Computed values

Calculations on the (11-20) surface of HfZrN2 (P63/mmc) (7.9 Å film) with DFT (r2SCAN) yield a calculated band gap of 0.0 eV. With HSEsol, we obtain for a CaAu3Zn3(0001) slab (P6_3/m) (thickness t = 10.5 Å) (remark: doubtful) a density of states within about 0.2 eV of the Fermi level of 0.256 states/eV per atom. With DFT-PBEsol, we obtain for Sr6Hg4Sn3Ge (C2) a volume of 31 Å³ per atom. Calculations on NaCaP (F-43m) with DFT-PBEsol yield a volume of 25 Å³ per atom. Calculations on yttrium on the calcium site (Y_{Ca}) in CaScNi2Al4 (Amm2) (1/4 substitution) with r2SCAN+rVV10 yield a density of states within about 0.4 eV of the Fermi level of 0.454 states/eV per atom. With vdW-DF-C09, we obtain for a neutral O interstitial in Hf3Pd4Ge2Si2 (C2/m) (33-atom cell) a density of states within about 0.4 eV of the Fermi level of 0.343 states/eV per atom. With HSEsol, we obtain for In3GaSe4Te4 (P1) a calculated band gap of 1.3 eV. With r2SCAN+rVV10, we obtain for a neutral gold-site vacancy (V_{Au}) (next to 4 Au, 6 Mn and 2 Pd) in Mn2PdAu3 (Cmmm) (36-atom supercell) a density of states within about 0.4 eV of the Fermi level of 0.378 states/eV per atom, a net spin moment of the cell of 0.000 μB and a largest spin moment on one atom of 4.395 μB. Calculations on TaAu4 (I4/m) with hybrid DFT (HSE06) yield a volume of 17 Å³ per atom. Calculations on Mg4Ag5Zn (P4/mmm) with DFT-PBEsol (remark: without LO-TO splitting) yield a highest zone-center phonon of 249 cm⁻¹. Calculations on a neutral phosphorus-site vacancy (V_{P}) (site 5 of 5) in InGa6P5As2 (R3m) (42-atom supercell) with DFT (LDA) (remark: doubtful) yield a net spin moment of the cell of 0.000 μB and a largest spin moment on one atom of 0.000 μB. With optB88-vdW, we obtain for a Ta5W4Al(101) slab (P4/mmm) (thickness t = 9.6 Å) a work function of 4.2 eV.